- Nb_2/Gr, most stable 3D or vertical isomer: r²SCAN+rVV10 shortest Nb-Nb distance in the cluster 2.03 Å, shortest interatomic distance to C in the surface 2.52 Å, net atomic charge summed over the cluster, Bader method 0.54 e, Hirshfeld net spin population N↑ − N↓ of the cluster 2.1 Bohr magnetons, cluster adhesion energy referenced to the unrelaxed gas-phase cluster in its supported shape (positive means bound) 1.06 eV
- clean RuAl(110), ordered monolayer of the phosphonic acid C12H24F3O3P (R-PO(OH)2 → RPO3H* + ½ H2, R = 12,12,12-trifluorododecyl), areal density 3.99 nm⁻², 1-molecule supercell: rev-vdW-DF2 (remark: not checked against measurements; r2SCAN+rVV10's magnetism here may be an artefact) energy change per molecule on reaction of the gas with the uncoated surface (negative if energy is released) -2.82 eV, ΔE_rxn per unit area (vs uncoated surface + gas, negative if exothermic) -11.2 eV/nm², bare-surface work function Φ0 4.97 eV
- Ta2N (tantalum heminitride) in P-3m1, unsupported (0001) film with a thickness of 1.47 nm, made, 9 atomic layers thick, terminated on each side by Ta 1.26 Å above the next N plane before relaxation, current in the [11-20] direction at 300 K: RPBE on rescaled r²SCAN geometries (remark: not checked against measurements) ballistic Landauer conductance per width 9.09 G₀/nm, Sharvin conductance per unit cross section GSh/A 0.475 ×10¹⁵ S/m², ballistic G/A as a fraction of the bulk value 0.699, conductivity relative to bulk at the same constant relaxation time 0.522
- isolated Ag adatom on Rh(111) under 1.5% biaxial tensile strain: transition-state theory on r²SCAN+rVV10 with PBEsol's prefactor (remark: not checked against measurements; the slab's magnetism may be an artefact) site-to-site jump frequency per path along the easiest direction at 25 °C 4e+10 s⁻¹
- gas-phase dissociative ionization e⁻ + GaH2(NMe2) → GaH2 + NMe2⁺ (rearranged) + 2 e⁻: ωB97M-V//ωB97X-D3(BJ) (remark: not checked against measurements) thermodynamic threshold energy at 0 K 9.16 eV
- wurtzite GaN in P63mc, Fe on Ga's site next to Zn on Ga's site, in its lowest form at each charge: hybrid DFT (HSE06) (remark: not checked against measurements) defect relaxation volume in charge state -1 at EF = E_VBM 2.9 Å^3, V_rel (q = -1, EF = CBM) -3.2 Å^3, dE_f/dε_∥ ((001) biaxial strain, tension positive, charge state -1, EF = E_VBM) -40 meV/%, slope of defect formation energy vs. tensile strain, uniaxial stress along [100], charge -1, Fermi level at the valence band edge -14 meV/%
- SiH3N(CH3)2 adsorbed on Co/Si-terminated CoSi(100) precovered with 8.5 Cl per nm², 1.17 nm² cell: r²SCAN+rVV10//rev-vdW-DF2 (remark: the same calculation in rev-vdW-DF2 missed its lab check on clean surfaces; the surface itself rearranges; the slab's lower magnetic state isn't used) surface binding energy of the adsorbate, Eb (negative if bound) -0.41 eV
- the reaction MoH2Cp2* → MoH2(Cp)* + (Cp)* on Mo(110) precovered with 4.6 H per nm², 1.75 nm² cell: harmonic transition-state theory on r²SCAN+rVV10//rev-vdW-DF2 (remark: the same calculation in rev-vdW-DF2 missed its lab check on clean surfaces' barriers; an adsorbate's ring lies on the surface, and has nearly left its metal; may be too fast, as any rise to the separated fragments isn't counted) log₁₀ of the forward rate constant kf (s⁻¹) at 200 °C 9.4, log₁₀ of the forward rate constant kf (s⁻¹) at 300 °C 10.0, log₁₀ of the forward rate constant kf (s⁻¹) at 400 °C 10.5
- monoclinic hafnium(IV) oxide, La substitutional on Hf next to a N substitutional on O, S = 1/2 center of charge -1 and roughly C1 symmetry, on the O site coordinated by 4 Hf at 2.20 Å on average: DD-PBE0 on HSE06 geometries (remark: this charge is never the stable one) integrated spin density summed over all Hf sites -0.01 electrons, integrated spin density summed over all La sites 0.05 electrons, integrated spin density summed over all N sites 0.80 electrons, integrated spin density summed over all O sites 0.15 electrons
- CaF2 (calcium difluoride) in Fm-3m, Au substitutional on Ca, best-case growth conditions for incorporation, μ_Au = 0 eV and μ_Ca = -9.34 eV with the elemental standard states as zero: r²SCAN with HSE06 band edges (remark: not checked against measurements) defect formation energy ΔHD,q (q = +2, EF = EV) -2.62 eV, defect formation energy ΔHD,q (q = +1, EF = EV) -1.50 eV, defect formation energy ΔHD,q (q = 0, EF = EV) 1.21 eV, defect formation energy ΔHD,q (q = -1, EF = EV) 5.58 eV, defect formation energy ΔHD,q (q = -2, EF = EV) 13.10 eV, midgap formation energy 0.85 eV
- an extra Ag atom in amorphous SiO2 of ordinary density, built by bond switching, charge +1, Fermi level at mid-gap, mean over cells' lowest sites: DFT (r2SCAN) (remark: not checked against measurements; the glass is a bond-switching model) insertion energy relative to bulk Ag 1.67 eV, solution energy relative to a free Ag atom -1.21 eV
- Ti2N in P42/mnm, dissolved Pd, rich limits set by the pure elements or spontaneous vacancies, ignoring other compounds: optB86b-vdW on r²SCAN geometries (remark: the same calculation in r2SCAN missed its lab check) activation energy for Ti-vacancy-mediated diffusion at equilibrium under Ti-rich conditions, referenced to the most stable site 5.61 eV, equilibrium Ea for Ti-vacancy-assisted diffusion from the ground-state site, N-rich 3.43 eV
- amorphous oxide with a metal composition of In:Ga:Zn = 1:1:2, Zn atom (bonded to 4 O and 1 H; to 4 O without the defect; 1.75 Å from the defect) at an O vacancy with one H 4.8 Å away (charge -1; as H on metal; the missing O was bonded to 1 In and 2 Zn; the metals nearest to the vacant site are In at 1.4 Å, Zn at 2.0 Å, Zn at 2.5 Å, Zn at 3.1 Å and Zn at 3.3 Å): LAK on r²SCAN geometries (remark: such values missed their lab check; a learned potential made the glass; metals trap two of the electrons, and in HSE06 such forms are almost never as stable as charge +1) QCC C_Q for Zn-67 -16.2 MHz
- Ru-on-Ru(10-11) thermal ALD (pulse sequence: Ru(acac)3, O2, H2), doses: 10 Pa for 2 s then 100 Pa for 10 s then 100 Pa for 10 s, with 5 s purges, acac: acetylacetonate: a mean-field microkinetic model on RPBE//rev-vdW-DF2 (worse than guessing on published processes) (remark: this model missed its lab check; the precursor already loosens a ligand as it lands; the model has no sink for the precursor's carbon, so any that stays limits growth; no sign that the precursor is stable; saturation is unsure, as dense layers rebuild the surface) high-temperature end of the ALD window for a scan from 50 to 400 °C 150 °C
- bare W(110), reaction CoCp2 → Co(C5H5)* + C5H5* (dissociative adsorption), 1.13 nm² cell: rev-vdW-DF2//r²SCAN+rVV10 (remark: r2SCAN+rVV10 missed its lab check on barriers; a higher saddle may lie on the way; its electronic state is in doubt; the saddle covers only a later part of the step) activation energy from an intermediate 0.74 eV, apparent barrier referenced to separated reactants -2.68 eV
- free-standing (001) nanosheet of β-Ga2O3 (C2/m) containing 6 layers of cations, NH for O, 2 per face per 37 Å² cell, 2×1 periodicity, orientation indexed to a = 12.2 Å, b = 3.0 Å, c = 5.8 Å: LDA on r²SCAN+rVV10 geometries (remark: not checked against measurements) E_surf (mean of both faces, relative to the crystal and free NH3 and H2O at 0 K) 1.66 J/m^2, energy relative to the bulk β (C2/m) phase and free NH3 and H2O at 0 K 320.7 meV per cation, reaction energy relative to the bare film per O replaced by NH, with NH3 consumed and H2O released (negative if favorable) -0.049 eV
- a bilayer of PtSSe (S-Pt-Se from the bottom) midway between AbC AcB and AbC BaC stacking, sites lettered from the bottom, anions in capitals: optB86b-vdW (remark: not checked against measurements; sensitive to the choice of valence shells) relative energy ΔE (reference: AbC AcB stacking) 21.79 meV per unit cell, vdW gap d_vdW (atomic plane to atomic plane) 2.950 Å
- Q³ α-cristobalite SiO2(101) surface (4.9 SiOH nm⁻²), gain peak (mostly the O-H stretch of weakly hydrogen-bonded OH bonded to Ru and Si) in the infrared difference spectrum (after less before, reacting groups only, field normal to the surface, 20 cm-1 line width) of the step O-H* + Ru(EtCp)(dmpd) → O-Ru(dmpd)* + EtCpH (dmpd = 2,4-dimethylpentadienyl), 1.6 nm² per periodic cell: r²SCAN+rVV10 (remark: such values missed their lab check in r2SCAN+rVV10; the product may have lower forms) ω_harm 3630 1/cm
- I-covered TiN(100) at a coverage of 2.8 I atoms/nm², starting from the clean surface, reaction I(g) → I(surface), 0.71 nm² slab cell: RPBE//r²SCAN+rVV10 (remark: not checked against measurements) ΔEr averaged over coverage from 0 to this value -2.31 eV
- Ni (nickel) in Fm-3m, kink in a close-packed, triangular-microfaceted step of type B bounding the (111) terrace, for the nickel atom having 7 neighbors in a 2.94 Å radius, on the unreconstructed high-index (9 11 5) face with one kink every 6.1 Å and 7.1 Å wide terraces: DFT-PBEsol z − z_bulk (z along the outward normal of the vicinal surface) -0.11 Å, average relative bond-length change Δd/d_bulk -2.0 %, centre of the occupied d band (εd − EF) -1.73 eV, site-resolved magnetic moment 0.75 Bohr magnetons
- rhombohedral lanthanum aluminium oxide in R-3c, N substitutional on O next to a missing O atom, charge state +3: DFT (r2SCAN) (remark: such values missed their lab check) initial-state O 1s core-level binding energy shift relative to the pristine crystal for an atom 1.6 Å from the defect center 2.70 eV, initial-state O 1s core-level binding energy shift relative to the pristine crystal for an atom 2.4 Å from the defect center 0.70 eV, initial-state O 1s core-level binding energy shift relative to the pristine crystal for an atom 2.8 Å from the defect center 0.83 eV, initial-state O 1s core-level binding energy shift relative to the pristine crystal for an atom 2.9 Å from the defect center 0.62 eV, initial-state O 1s core-level binding energy shift relative to the pristine crystal for an atom 3.0 Å from the defect center 0.28 eV, initial-state O 1s core-level binding energy shift relative to the pristine crystal for an atom 3.2 Å from the defect center 0.67 eV
- Si_2O≡Si dangling bond near the Si(001)/HfSiO4 interface, 0.7 Å into the Si from interface 1, the upper (001) face of Si against HfSiO4, total charge 0, reaction: Si-H + H′2 → Si-H′ + HH′: r²SCAN+rVV10 (remark: one path at one site in one model; the same calculation in HSE06 missed its lab check) energy of the initial state with respect to a lone neutral passivated site and a free H2 molecule 0.10 eV, ETS − [E(neutral passivated site) + E(H2, gas)] 2.24 eV
- diamond cubic elemental silicon in Fd-3m, substitutional O dopant, total magnetic moment 0 μB for q = 0 and 1 μB for q = -1: hybrid DFT (HSE06) (remark: it has rearranged away from the named sites; from an extrapolated curve; such barriers missed their lab check, and real ones can be far lower) classical electron-capture energy barrier from the crossing of the configuration-coordinate curves, initial charge 0 0.01 eV
- Ga-Zn-O in the amorphous phase (Ga:Zn at. ratio 5:1), O atom (bonded to 2 Ga and 1 Zn at 1.83 to 1.95 Å), no defects, quench #7: r²SCAN with semicore states (remark: such values missed their lab check; a learned potential made the glass) ¹⁷O C_Q 5.17 MHz